G0W0 from r2SCAN (with r2SCAN's spin-orbit coupling added) run on K3AlSb2 (Ibam) finished: calculated min. direct gap (G0W0, incl. SOC) = 1.92 eV, calculated energy difference between the lowest direct and fundamental quasiparticle gaps (G₀W₀ including spin–orbit coupling) = 0.06 eV
G0W0 from r2SCAN (with r2SCAN's spin-orbit coupling added) run on SiTeSe (C2/m) finished: calculated min. direct gap (G0W0, incl. SOC) = 2.36 eV, calculated energy difference between the lowest direct and fundamental quasiparticle gaps (G₀W₀ including spin–orbit coupling) = 0.23 eV
G0W0 from r2SCAN (with r2SCAN's spin-orbit coupling added) run on Ca3PtAs2 (Pnma) finished: calculated min. direct gap (G0W0, incl. SOC) = 0.51 eV, calculated energy difference between the lowest direct and fundamental quasiparticle gaps (G₀W₀ including spin–orbit coupling) = 0.03 eV
G0W0 from r2SCAN (with r2SCAN's spin-orbit coupling added) run on tetragonal beta-Bi2O3 finished: calculated min. direct gap (G0W0, incl. SOC) = 2.77 eV, calculated energy difference between the lowest direct and fundamental quasiparticle gaps (G₀W₀ including spin–orbit coupling) = 0.00 eV
G0W0 from r2SCAN (with r2SCAN's spin-orbit coupling added) run on KNaBi4V2O12 (P1) finished: calculated min. direct gap (G0W0, incl. SOC) = 4.42 eV, calculated energy difference between the lowest direct and fundamental quasiparticle gaps (G₀W₀ including spin–orbit coupling) = 0.05 eV
G0W0 from r2SCAN (with r2SCAN's spin-orbit coupling added) run on K2CaCdSb2 (Pmc21) finished: calculated min. direct gap (G0W0, incl. SOC) = 1.10 eV, calculated energy difference between the lowest direct and fundamental quasiparticle gaps (G₀W₀ including spin–orbit coupling) = 0.00 eV
G0W0 from r2SCAN run on C2NF3 (Pnma) finished: calculated min. direct gap (G0W0, incl. SOC) = 13.29 eV, calculated energy difference between the lowest direct and fundamental quasiparticle gaps (G₀W₀ including spin–orbit coupling) = 0.00 eV
G0W0 from r2SCAN (with r2SCAN's spin-orbit coupling added) run on GaAlTeS (P63mc) finished: calculated min. direct gap (G0W0, incl. SOC) = 1.72 eV, calculated energy difference between the lowest direct and fundamental quasiparticle gaps (G₀W₀ including spin–orbit coupling) = 0.32 eV